DFT results

HSE06+D3(BJ) predicts that an O vacancy near the interface of amorphous SiO2 on monolayer MoS2 (6.1 Å into the amorphous SiO2 from interface 1, at a site bonded to 2 Si) (remark: one site in one model; shallow levels aren't counted) has a stable charge with the Fermi level at the VBM of monolayer MoS2 of 2 e and a stable charge with the Fermi level at the CBM of monolayer MoS2 of 0.00 e.

TASK predicts that an O vacancy with 2 N in place of 2 O beside it near the interface of amorphous HfO2 on monolayer MoS2 (a-HfO₂ side of interface 1, d = 1.1 Å) (remark: one site in one model; shallow levels aren't counted; involves a charge at which two N have bonded as N2 or its anion; the defect moves or rebonds away from this site; includes a wider rearrangement of the stack) has a stable charge with the Fermi level at the VBM of monolayer MoS2 of 6 e and a stable charge with the Fermi level at the CBM of monolayer MoS2 of 0.00 e.